First-principles data

| Crystal | Symmetry | Case | Theory | Remark | Result |
|---|---|---|---|---|---|
| ClNa | Fm-3m | shear plane (110), shear direction [1-10], remaining stresses zero | DFT (PBEsol) | past the first instability in r2SCAN | true shear stress (at 28% shear strain) 2.54 GPa |
| Ru | Fm-3m | in shear on (111) along [11-2], other stresses relaxed | DFT (PBEsol) | - | true shear stress (at 1.4% shear strain) 2.15 GPa; true shear stress (at 3.5% shear strain) 5.33 GPa; true shear stress (at 7% shear strain) 10.8 GPa |
| Si3N4 | P31c | α-Si3N4-type structure, in shear on (0001) along [11-20], other stresses relaxed | RPBE | the indices depend on the axes' setting, which may be turned 180° about c from the usual one | true shear stress (at 36.8% shear strain) 39.3 GPa; true shear stress (at 38.5% shear strain) 36.6 GPa |
| CdSe | F-43m | in shear on (111) along [11-2], other stresses relaxed | DFT (PBEsol) | - | true shear stress (at 1.4% shear strain) 0.15 GPa; true shear stress (at 3.5% shear strain) 0.36 GPa; true shear stress (at 7% shear strain) 0.68 GPa; true shear stress (at 10.5% shear strain) 0.94 GPa; true shear stress (at 14% shear strain) 1.16 GPa; true shear stress (at 17.5% shear strain) 1.34 GPa |